## Zn0.125Cd0.875Se/Hg0.6875Mg0.3125S on MgS0.3125Se0.6875(001)
HSE06 + spin-orbit coupling results
electron barrier from the first layer into the second: -0.384 eV
hole barrier from the first layer into the second: 0.329 eV
calculated first layer's gap: 1.39 eV
calculated second layer's gap: 1.33 eV

## Ge/ZnSeTe (Te fraction 0.0625) heterojunction, pseudomorphic on GaAs(110)
HSE06 + spin-orbit coupling results
remark: this method failed a lab check: barrier for electrons
electron barrier from the first layer into the second: 0.0802 eV

## Al0.25Ga0.75As0.6875P0.3125/GaAs heterojunction, pseudomorphic on GaAs(001)
HSE06 + spin-orbit coupling results
electron barrier from the first layer into the second: -0.319 eV
hole barrier from the first layer into the second: -0.232 eV
calculated first layer's gap: 1.86 eV
calculated second layer's gap: 1.30 eV

## β-(In0.125Ga0.875)2O3/β-Al0.5In0.5GaO3 heterojunction, pseudomorphic on β-Al0.5In0.5GaO3(−201)
a dielectric-dependent hybrid + spin-orbit coupling results
electron barrier from the first layer into the second: 0.233 eV
calculated first layer's gap: 4.68 eV
calculated second layer's gap: 4.69 eV

## In0.1875Al0.25Ga0.5625As/Al0.75Ga0.25As0.125P0.875 heterojunction, pseudomorphic on GaAs(001)
HSE06 + spin-orbit coupling results
electron barrier from the first layer into the second: -0.220 eV
hole barrier from the first layer into the second: 0.631 eV
calculated first layer's gap: 1.43 eV
calculated second layer's gap: 1.84 eV

## In0.1875Al0.75Ga0.0625As/GaAs on GaAs(001)
HSE06 + spin-orbit coupling results
electron barrier from the first layer into the second: -0.178 eV
hole barrier from the first layer into the second: -0.358 eV
calculated first layer's gap: 1.84 eV
calculated second layer's gap: 1.30 eV

## GaAs0.5625P0.375Sb0.0625/In0.125Al0.6875Ga0.1875P heterojunction, pseudomorphic on GaAs(001)
HSE06 + spin-orbit coupling results
electron barrier from the first layer into the second: -0.274 eV
hole barrier from the first layer into the second: 0.728 eV
calculated first layer's gap: 1.47 eV
calculated second layer's gap: 1.93 eV

## SiGe (Ge fraction 0.125)/SiGe (Ge fraction 0.25) heterojunction, pseudomorphic on Si(001)
HSE06 + spin-orbit coupling results
electron barrier from the first layer into the second: 0.0451 eV
hole barrier from the first layer into the second: -0.131 eV
calculated first layer's gap: 1.02 eV
calculated second layer's gap: 0.935 eV